{"formula": "w-aluminium nitride", "case": "Mn at the Al position (Mn_Al), charge -1, spin 5/2, about C3v symmetry", "xc": "r2SCAN on HSE06 geometries", "total aluminum spin population [electrons]": 0.14, "total manganese spin population [electrons]": 4.44, "total nitrogen spin population [electrons]": 0.42}